Task: estimate the DFT-PBEsol result for Ga2AlAsSb2 (P3m1).
Answer: C33 114.9 GPa and C44 29.56 GPa